Relaxed structures from a DFT study of a Ga vacancy near the interface of Al2SiO5 on GaN(0001)

They can include metastable forms and reference structures, such as a clean host or a free molecule. Learned potentials proposed many of the starting structures, and made any amorphous part.

A periodic cell (Al60Ga149H8N150O152Si30, charge -3), relaxed in HSE06:
549
Lattice="11.037 11.47 0 -11.92 11.47 0 0.5053 -0.5656 23.5528" pbc="T T T"
N 7.237 8.597 0.038
N -10.487 10.137 0.05
N -8.335 12.396 0.039
N 3.146 12.394 0.042
N 0.468 1.662 0.069
N 2.694 3.963 0.09
N -3.403 5.551 0.09
N -1.196 7.845 0.078
N -4.245 8.604 0.064
N 0.997 10.134 0.052
N -2.098 10.87 0.087
N 9.379 10.871 0.076
N 0.028 13.132 0.071
N 2.254 15.433 0.104
N -3.844 17.019 0.063
N -1.637 19.318 0.059
Ga -3.459 12.2 0.511
Ga 8.016 12.187 0.515
Ga -6.537 12.97 0.507
Ga 4.947 12.958 0.507
Ga -1.603 6.006 0.635
Ga -4.785 6.822 0.643
Ga 3.648 7.534 0.559
Ga -5.633 9.836 0.58
Ga 5.851 9.819 0.579
Ga -8.668 10.562 0.613
Ga 2.824 10.552 0.613
Ga -4.349 15.207 0.555
Ga 7.133 15.199 0.564
Ga -7.406 15.988 0.591
Ga 4.067 15.984 0.598
Ga -2.055 17.479 0.63
Ga 3.189 19.005 0.557
Ga -0.79 3 0.667
Ga 1.428 5.298 0.652
Ga 0.593 8.328 0.673
Ga -2.541 9.082 0.739
Ga -11.819 11.378 0.734
Ga -0.33 11.378 0.733
Ga -9.676 13.668 0.708
Ga 1.803 13.66 0.709
Ga -1.237 14.474 0.667
Ga 0.973 16.767 0.654
Ga -5.222 18.288 0.654
Ga 0.136 19.8 0.673
Ga -2.991 20.547 0.735
N -3.877 3.738 2.525
N -7.86 7.561 2.544
N 3.614 7.573 2.514
N -5.631 9.879 2.538
N 5.84 9.883 2.512
N -3.448 12.157 2.483
N 8.029 12.154 2.487
N -6.523 12.909 2.478
N 4.958 12.917 2.481
N -4.327 15.199 2.493
N -7.403 15.957 2.529
N -0.786 2.979 2.604
N 1.436 5.298 2.593
N -1.65 6.038 2.584
N -4.753 6.807 2.594
N 0.564 8.332 2.598
N -2.531 9.098 2.649
N -8.72 10.618 2.566
N 2.755 10.622 2.563
N -11.824 11.378 2.642
N -0.346 11.379 2.645
N -9.626 13.664 2.623
N 1.85 13.664 2.627
N -1.233 14.453 2.602
N 4.072 15.968 2.561
N 0.988 16.765 2.593
N -2.083 17.518 2.555
N -5.196 18.278 2.572
N 0.127 19.804 2.596
N -2.962 20.565 2.625
Ga -2.565 2.456 3.188
Ga 2.776 4.007 3.222
Ga -0.321 4.767 3.23
Ga -3.428 5.521 3.195
Ga -6.533 6.287 3.184
Ga 4.963 6.291 3.237
Ga -1.196 7.817 3.246
Ga -4.321 8.593 3.216
Ga -7.4 9.342 3.189
Ga 4.092 9.333 3.191
Ga -10.479 10.114 3.249
Ga -2.13 10.902 3.236
Ga 6.273 11.635 3.193
Ga -5.203 11.663 3.178
Ga -8.272 12.4 3.207
Ga 3.207 12.393 3.208
Ga -3.022 13.955 3.197
Ga -6.081 14.71 3.17
Ga 5.394 14.692 3.173
Ga 2.307 15.469 3.209
Ga -0.795 16.25 3.241
Ga -3.885 17.006 3.246
Ga 1.439 18.532 3.246
Ga -1.656 19.283 3.245
Ga 0.534 1.697 3.265
Ga 1.912 7.066 3.262
Ga 7.153 8.57 3.28
Ga 1.008 10.114 3.25
Ga 9.345 10.874 3.251
Ga 0.081 13.177 3.264
N -2.55 2.466 5.139
N 4.758 6.238 5.07
N -6.527 6.296 5.14
N 7.202 8.783 5.111
N -7.403 9.349 5.149
N 4.065 9.363 5.144
N -5.2 11.642 5.137
N 6.261 11.695 5.141
N -2.989 13.884 5.139
N -6.086 14.685 5.119
N 5.395 14.716 5.129
N -3.717 16.846 5.079
N 0.544 1.693 5.204
N 2.728 3.956 5.167
N -0.33 4.759 5.171
N -3.427 5.525 5.15
N 1.834 7.083 5.193
N -1.221 7.829 5.188
N -4.324 8.592 5.166
N -10.479 10.12 5.193
N 0.985 10.128 5.194
N -2.111 10.875 5.179
N 9.399 10.913 5.183
N -8.283 12.392 5.163
N 3.186 12.408 5.163
N 0.097 13.167 5.205
N 2.321 15.459 5.163
N -0.727 16.225 5.172
N 1.44 18.536 5.188
N -1.637 19.302 5.182
Ga 0.1 -0.089 5.835
Ga 2.315 2.207 5.815
Ga -0.783 2.974 5.787
Ga -3.875 3.731 5.767
Ga 4.536 4.552 5.761
Ga 1.46 5.28 5.788
Ga -1.651 6.034 5.78
Ga -4.766 6.799 5.772
Ga 3.69 7.547 5.789
Ga -7.834 7.571 5.802
Ga 0.553 8.346 5.833
Ga -2.554 9.095 5.8
Ga 8.886 9.078 5.789
Ga 5.854 9.832 5.785
Ga -5.65 9.869 5.793
Ga -8.72 10.619 5.823
Ga 2.767 10.611 5.822
Ga -0.346 11.384 5.832
Ga -3.435 12.15 5.798
Ga 8.037 12.139 5.784
Ga -6.522 12.937 5.779
Ga 4.949 12.934 5.782
Ga 1.868 13.681 5.812
Ga -1.248 14.462 5.778
Ga -4.318 15.244 5.752
Ga 4.077 15.984 5.776
Ga 1.003 16.741 5.8
Ga -2.138 17.501 5.764
Ga 0.104 19.808 5.828
N -0.779 2.979 7.742
N -3.876 3.737 7.724
N 4.497 4.501 7.728
N 1.437 5.278 7.746
N -1.647 6.04 7.726
N -4.773 6.799 7.725
N -7.83 7.566 7.749
N 3.63 7.576 7.746
N -5.653 9.868 7.75
N 8.055 12.164 7.742
N -6.537 12.928 7.732
N 4.937 12.945 7.733
N -1.223 14.447 7.738
N -4.319 15.189 7.719
N 4.066 15.987 7.731
N -2.076 17.51 7.719
N 0.096 -0.092 7.803
N 2.305 2.199 7.789
N 0.558 8.364 7.791
N -2.551 9.092 7.756
N 8.941 9.104 7.756
N 5.819 9.887 7.754
N -8.728 10.615 7.791
N 2.747 10.62 7.792
N -0.355 11.377 7.801
N -3.424 12.148 7.753
N 1.864 13.677 7.785
N 1.005 16.747 7.751
N 0.132 19.829 7.786
N 6.696 6.808 7.987
Ga -0.317 4.761 8.349
Ga -3.424 5.534 8.305
Ga 7.149 8.561 8.335
Ga -5.205 11.671 8.345
Ga 6.273 11.662 8.335
Ga -6.093 14.734 8.347
Ga -0.776 16.238 8.341
Ga -3.896 17.03 8.251
Ga -1.66 19.292 8.348
Ga 0.527 1.696 8.39
Ga -2.54 2.47 8.364
Ga 2.764 4.008 8.379
Ga -6.534 6.284 8.399
Ga 4.965 6.293 8.36
Ga 1.9 7.064 8.381
Ga -1.203 7.826 8.364
Ga -4.325 8.583 8.36
Ga -7.41 9.331 8.427
Ga 4.084 9.321 8.422
Ga -2.129 10.869 8.423
Ga 9.346 10.863 8.411
Ga -8.276 12.397 8.405
Ga 3.201 12.392 8.405
Ga 0.078 13.173 8.385
Ga -2.992 13.953 8.359
Ga 5.383 14.719 8.36
Ga 2.313 15.476 8.388
Ga 1.444 18.532 8.387
Ga -10.491 10.136 8.467
Ga 0.994 10.14 8.466
N -3.405 5.551 10.235
N -3.807 16.981 10.231
N -2.526 2.502 10.331
N -0.31 4.758 10.308
N 1.891 7.06 10.326
N -1.174 7.814 10.305
N -4.337 8.569 10.302
N 7.167 8.613 10.343
N -5.21 11.694 10.276
N 6.272 11.714 10.265
N -2.964 13.948 10.332
N -6.104 14.731 10.309
N 5.376 14.742 10.311
N -0.737 16.219 10.303
N 1.459 18.527 10.326
N -1.606 19.279 10.295
N 0.506 1.696 10.361
N 2.735 3.999 10.359
N 4.905 6.25 10.376
N -6.538 6.262 10.362
N -7.409 9.302 10.384
N 4.077 9.303 10.39
N -2.168 10.854 10.408
N 9.316 10.879 10.396
N -8.28 12.386 10.382
N 3.2 12.39 10.382
N 0.066 13.162 10.358
N 2.306 15.473 10.361
N -10.498 10.171 10.493
N 0.979 10.173 10.489
Ga -3.877 3.795 10.845
Ga -1.645 6.039 10.843
Ga 6.728 6.769 10.758
Ga -4.315 15.264 10.837
Ga -2.087 17.503 10.828
Ga 2.289 2.207 10.879
Ga 1.44 5.304 10.943
Ga -4.76 6.78 10.883
Ga 0.585 8.325 10.938
Ga -5.635 9.886 10.893
Ga 5.858 9.892 10.905
Ga 8 12.192 10.944
Ga -6.515 12.947 10.929
Ga 4.966 12.939 10.932
Ga 1.849 13.674 10.879
Ga 0.994 16.77 10.944
Ga 0.132 19.791 10.939
Ga -0.774 3.009 10.965
Ga 4.5 4.511 11.025
Ga -2.568 9.018 10.998
Ga 8.923 9.03 11.001
Ga -0.431 11.408 11.037
Ga 11.043 11.411 11.035
Ga -3.478 12.188 10.951
Ga -1.22 14.479 10.959
Ga 4.059 15.977 11.033
Ga -7.842 7.525 11.106
Ga 3.648 7.516 11.11
Ga -8.666 10.599 11.106
Ga 2.823 10.59 11.1
H -2.467 8.653 12.486
H -2.738 20.217 12.491
O -5.488 10.308 12.617
O 5.963 10.431 12.613
O -5.06 17.878 12.602
O 2.231 2.084 12.748
O -3.91 3.839 12.698
O -1.686 5.673 12.695
O -4.631 6.416 12.674
O 1.791 13.567 12.748
O -4.342 15.291 12.695
O -2.111 17.151 12.691
O 0.943 8.191 12.759
O -3.584 12.55 12.83
O 7.904 12.579 12.822
O -6.467 13.289 12.801
O 5.007 13.309 12.798
O 0.512 19.656 12.763
O -0.397 0.383 12.899
O -0.373 3.164 12.883
O 4.139 4.151 12.913
O 1.183 5.462 12.857
O 3.553 7.101 12.906
O -8.191 10.482 12.884
O 3.267 10.473 12.885
O -0.838 11.852 12.9
O -0.812 14.633 12.88
O 3.713 15.645 12.911
O 0.753 16.928 12.855
O 3.122 18.564 12.892
Al -4.811 13.738 13.407
Al 6.665 13.743 13.407
Al 0.612 1.779 13.506
Al -0.336 4.838 13.474
Al -3.285 5.434 13.492
Al 0.17 13.254 13.505
Al -0.775 16.311 13.467
Al -3.729 16.912 13.453
Al -8.056 13.726 13.593
Al 3.42 13.719 13.598
Al 2.145 6.662 13.785
Al 1.703 18.141 13.774
Al -2.42 11.662 13.875
Al 9.054 11.669 13.865
O -3.341 10.099 14.005
O 8.127 10.109 13.974
Si -5.025 10.073 14.098
Si 6.44 10.098 14.073
Al 6.347 7.053 14.18
Si 0.547 8.823 14.187
Si 0.108 20.295 14.19
Al -5.117 7.045 14.276
Si 4.273 4.775 14.43
Si -8.615 10.821 14.379
Si 2.859 10.813 14.381
Si 3.832 16.246 14.437
O -0.986 8.896 14.486
O -10.141 10.206 14.451
O 1.33 10.203 14.463
O -1.421 20.364 14.512
O -3.344 7.042 14.61
O -5.517 8.646 14.647
O 5.937 8.654 14.553
O -3.804 18.527 14.564
O -8.467 12.389 14.662
O 3.008 12.382 14.659
O 5.553 5.625 14.793
Al -2.646 8.642 14.84
Al 8.821 8.647 14.808
O 5.114 17.08 14.834
O -2.742 4.494 14.879
O -3.183 15.984 14.86
O 2.947 5.511 15.098
O 1.145 7.538 15.08
O -4.798 13.864 15.084
O 6.657 13.873 15.083
O -7.816 14.734 15.133
O 3.648 14.734 15.129
O 2.51 16.993 15.095
O 0.714 19.012 15.08
O 0.772 1.707 15.182
O -5.441 11.179 15.164
O 6.047 11.173 15.183
O 0.333 13.181 15.181
O -0.294 5.251 15.255
O -0.726 16.72 15.251
O -2.202 12.217 15.46
O 9.261 12.227 15.452
O -7.925 10.295 15.836
O 3.551 10.294 15.839
Si -1.719 4.76 16.018
Si -2.162 16.237 16
Al 0.101 6.753 16.435
O -2.862 9.243 16.41
O 8.585 9.247 16.381
Al -0.342 18.229 16.428
Al 1.074 0.829 16.571
Al -6.304 11.094 16.648
Al 0.627 12.287 16.563
Si -5.246 13.903 16.575
Si 6.224 13.905 16.578
Al 5.168 11.1 16.653
Al -8.281 13.861 16.722
Al 3.178 13.874 16.73
O -1.381 3.366 16.827
O -6.608 12.981 16.831
O 4.858 12.99 16.837
O -1.822 14.836 16.807
O 1.76 3.511 16.94
O -10.699 10.585 16.884
O 0.777 10.577 16.889
O 1.336 14.981 16.928
O -2.217 17.585 16.941
Al 2.776 5.035 16.956
O -1.777 6.109 16.956
Al -2.432 12.841 16.999
Al 9.038 12.822 17.002
Al 2.34 16.517 16.951
O -5.337 15.35 17.222
O 6.146 15.353 17.229
O -9.224 12.455 17.303
O 2.246 12.453 17.301
O 1.466 6.18 17.418
O -0.311 8.151 17.404
Al -8.816 10.642 17.387
Al 2.658 10.639 17.389
O 1.027 17.654 17.411
O -0.748 19.625 17.402
O -4.144 13.078 17.529
O 7.326 13.078 17.531
Al -0.211 14.711 17.64
Al 0.223 3.239 17.666
O 3.991 3.865 17.746
O 3.888 6.59 17.693
O 3.553 15.351 17.746
O 3.453 18.076 17.69
O -4.762 6.761 17.751
O 6.715 6.762 17.751
Si -3.328 9.701 17.828
Si 8.146 9.697 17.809
O -4.938 10.135 17.769
O 6.536 10.135 17.776
O -0.175 1.389 17.864
O -0.615 12.86 17.856
Si 0.402 9.42 17.978
Si -0.039 20.898 17.973
Al -3.041 6.725 18.233
O 2.031 9.048 18.194
O -9.446 9.055 18.191
O -7.26 10.799 18.208
O 4.213 10.801 18.212
O -2.549 11.187 18.232
O 8.932 11.184 18.212
Al -3.482 18.193 18.22
Al 1.976 18.79 18.449
Si -6.157 6.889 18.527
Si 5.319 6.877 18.525
Al 2.418 7.312 18.459
Al -6.379 15.531 18.601
Al 5.102 15.545 18.603
O -3.025 8.438 18.805
O 8.466 8.438 18.782
O -0.166 4.098 19.116
O -0.601 15.57 19.089
O 4.959 8.292 19.246
Al 5.438 10.039 19.213
Al -6.033 10.053 19.218
O -0.23 10.205 19.203
Al -1.166 11.63 19.244
Al 10.305 11.627 19.245
O -0.672 21.678 19.2
O -2.635 5.304 19.275
O -6.502 8.301 19.257
O -3.069 16.771 19.256
O -2.309 2.539 19.427
Al -4.373 13.198 19.397
Al 7.098 13.209 19.402
O -2.743 14.007 19.422
O 5.364 5.566 19.546
Si -1.702 4.077 19.648
O -5.727 14.269 19.635
O 5.749 14.287 19.646
Si -2.133 15.547 19.631
O 4.922 17.05 19.554
O -4.827 11.548 19.983
O 6.663 11.562 19.991
O 2.057 6.95 20.061
O 1.638 18.423 20.051
O -0.793 0.902 20.898
O -1.225 12.376 20.894
O -6.131 10.012 21.078
O 5.353 10.007 21.062
O 1.416 2.57 21.324
O -1.334 3.797 21.274
O 2.317 4.728 21.323
O -2.095 7.312 21.32
O 6.354 7.488 21.334
O -3.45 9.837 21.348
O 8.033 9.828 21.332
O -10.183 11.096 21.312
O 1.294 11.088 21.316
O -4.237 13.464 21.327
O 7.236 13.485 21.34
O 0.986 14.035 21.326
O -1.757 15.274 21.255
O 1.888 16.193 21.326
O -2.519 18.771 21.293
O -5.136 7.495 21.364
O -8.555 9.047 21.373
O 2.922 9.037 21.367
O -7.315 14.104 21.405
O 4.17 14.095 21.426
Al -5.828 5.879 21.533
Al 5.668 5.871 21.532
O 0.259 6.016 21.478
Si 2.425 6.356 21.508
O 4.053 6.68 21.492
O 0.233 8.639 21.468
Si -4.728 10.789 21.487
Si 6.757 10.781 21.481
Al -2.469 13.616 21.542
Si -5.679 14.407 21.52
Si 5.8 14.414 21.531
O -5.224 15.947 21.482
O 6.24 15.96 21.506
O -0.129 17.501 21.482
Si 1.959 17.824 21.509
O 3.598 18.155 21.516
O -0.201 20.114 21.453
Al -2.034 2.14 21.553
Al 0.466 4.235 21.618
Al -6.881 8.439 21.566
Al 4.605 8.434 21.557
Al 0.034 15.702 21.62
Al -3.559 8.129 21.726
Al 7.931 8.117 21.712
Al 0.831 0.992 21.771
Al 3.048 3.211 21.808
Si -9.961 9.593 21.835
Si 1.519 9.585 21.836
Al 0.393 12.459 21.773
Al 2.612 14.677 21.818
Si -0.609 7.311 21.878
Si -1.04 18.786 21.869
H -2.937 4.999 22.625
H -1.587 10.224 22.624
H 9.887 10.23 22.613
H -7.885 11.831 22.575
H 3.597 11.829 22.577
H -3.383 16.474 22.599
N 6.739 11.128 23.241
N -4.743 11.126 23.253
N -2.009 1.93 23.441
N 2.315 6.524 23.367
N -2.446 13.4 23.425
N -5.604 14.157 23.398
N 5.876 14.161 23.424
N 1.87 17.993 23.382
N 0.213 4.171 23.538
N -6.009 5.718 23.545
N 5.475 5.715 23.517
N -6.854 8.742 23.513
N 4.63 8.74 23.491
N -0.228 15.639 23.527
